Simulation summary

* AgZn3InS5 (P1), Cd on the Zn site (Cd_Zn) (site 1 of 6), 1 in 12: DFT-r2SCAN substitution energy E_sub 0.4 eV
* L12 TiPt3 (Pm-3m), Co on the Ti site (Co_Ti), 1 in 8: DFT-r2SCAN (remark: doubtful) substitution energy E_sub 2.5 eV
* Pd2AuSnSb (P3m1), Ga on the Sn site (Ga_Sn), 1 in 6: DFT-HSE06 substitution energy E_sub -0.5 eV
* Hf6BGe2 (P31m), Sc on the Hf site (Sc_Hf) (14-fold site), 1 in 18: PET-OMat-S (machine-learned potential) substitution energy E_sub 0.2 eV
* Al5As4Sb (Cm), Si on the As site (Si_As) (site 2 of 2), 1 in 12: DFT-PBEsol (remark: doubtful) substitution energy E_sub 1.9 eV
* KInH (R-3m), Sr on the K site (Sr_K), 1 in 8: DFT (LDA) (remark: doubtful: it includes the strain energy of another functional's geometry) substitution energy E_sub -0.1 eV
* Pd2NiZn (Fm-3m), Au substituting for Pd, 1 in 16: DFT-PBEsol substitution energy E_sub 0.3 eV
* TaIr (Pmma), Ti substituting for Ir (site 1 of 2), 1 in 12: DFT-HSE06 substitution energy E_sub 1.6 eV
* TaNbWAl9 (Fmm2), Cd on the Al site (Cd_Al) (next to 8 Al, 2 Nb, 1 Ta and 1 W), 1 in 27: DFT-PBEsol substitution energy E_sub 0.8 eV
* TaMoSSe3 (P3m1), Sb substituting for S (next to 3 Mo), 1 in 6: DFT-r2SCAN (remark: doubtful: it includes the strain energy of another functional's geometry) substitution energy E_sub 2.2 eV
* BaSr2AlO4F (I4/mcm), Y substituting for Sr, 1 in 8: DFT-PBEsol substitution energy E_sub 1.5 eV
* VCr2Mn (I4/mmm), Cd on the Mn site (Cd_Mn), 1 in 8: DFT-PBEsol substitution energy E_sub 3.1 eV
* K3Na3Nb8P5O35 (R32), N on the O site (N_O) (site 6 of 7), 1 in 35: DFT-HSE06 (remark: doubtful: it includes the strain energy of another functional's geometry) substitution energy E_sub 2.8 eV
* SnPt2S4Se2 (P3m1), Ge substituting for Sn, 1 in 4: rVV10 substitution energy E_sub 0.6 eV
* monoclinic BS2 (P2_1/c), zinc on the boron site (site 2 of 2), site fraction 1/8: HSE06+D3(BJ) (remark: doubtful: it includes the strain energy of another functional's geometry) substitution energy E_sub 1.4 eV
* cubic boron monoarsenide, substitutional Zn on the B site, site fraction 1/16: PET-OMat-S (machine-learned potential) substitution energy E_sub 1.1 eV
* Ag2Al2STe3 (C2), P on the S site (P_S), 1 in 6: DFT-HSE06 substitution energy E_sub 2.1 eV
* titanium(III) sulfide (Ti2S3) (R-3), Sb on the S site (Sb_S), 1 in 18: DFT (LDA) (remark: doubtful: it includes the strain energy of another functional's geometry) substitution energy E_sub 2.8 eV
* Zn7Al (P-6m2), In on the Zn site (In_Zn) (site 3 of 3), 1 in 21: DFT-PBEsol substitution energy E_sub 0.7 eV
* Mg2Cu3P (P63/mmc), Cd on the Mg site (Cd_Mg), 1 in 12: DFT-PBEsol substitution energy E_sub 0.6 eV
* Gd2SnS5 (Pbam), Hf on the Gd site (Hf_Gd), 1 in 8: MACE-MPA-0 (machine-learned potential) substitution energy E_sub 1.5 eV
* Ag3PSe4 (Pmn21), Ru on the P site (Ru_P), 1 in 4: PET-OMat-S (machine-learned potential) substitution energy E_sub 0.9 eV
* Y4PtGa12 (Im-3m), In on the Ga site (In_Ga) (12-fold site), 1 in 24: DFT-PBEsol substitution energy E_sub 0.5 eV
* chalcopyrite silver indium sulfide, Ti on the In site (Ti_In), 1 in 10: DFT-PBEsol substitution energy E_sub -1.2 eV
* Al3B3As4Sb2 (P3m1), Si on the As site (Si_As) (site 2 of 4), 1 in 12: DFT-r2SCAN substitution energy E_sub 0.3 eV
* pentatitanium trisilicide (Ti5Si3) (P63/mcm), Nb on the Ti site (Nb_Ti) (8-fold site), 1 in 30: DFT-HSE06 substitution energy E_sub 0.1 eV
* SnSiGe2 (P3m1), As substituting for Ge (site 2 of 8), 1 in 24: MACE-MPA-0 (machine-learned potential) substitution energy E_sub -0.2 eV
* W3MoS7Te (P3m1), Bi on the Te site (Bi_Te), 1 in 4: r2SCAN+D3(BJ) substitution energy E_sub 1.4 eV
* Cd4ZnSeTe4 (I-4m2), Ga on the Cd site (Ga_Cd) (next to 4 Te), 1 in 20: DFT-PBEsol (remark: doubtful) substitution energy E_sub 0.8 eV
* lithium hexatitanate (Li2Ti6O13) (C2/m), Ta on the Ti site (Ta_Ti) (site 2 of 3), 1 in 12: vdW-DF2 (remark: doubtful: it includes the strain energy of another functional's geometry) substitution energy E_sub 0.9 eV
* CaSnN2 (I-42d), C substituting for N, 1 in 16: DFT-PBEsol substitution energy E_sub 3.5 eV
* NbV2 (Fd-3m), W on the Nb site (W_Nb), 1 in 8: MACE-MPA-0 (machine-learned potential) substitution energy E_sub 0.1 eV